DFT results

the reaction OCHC(C)CHO* → CCCHO* + HCO* on Ir(100)
functional: harmonic transition-state theory on r2SCAN+rVV10//rev-vdW-DF2
remark: the same calculation in rev-vdW-DF2 missed its lab check on barriers
base-10 logarithm of the forward reaction rate constant in s⁻¹ at 200 °C: 4.2
base-10 logarithm of the forward reaction rate constant in s⁻¹ at 300 °C: 5.6
base-10 logarithm of the forward reaction rate constant in s⁻¹ at 400 °C: 6.7
lg(k_rev/s⁻¹) at 300 °C, site-normalised, unit coverages: 1.8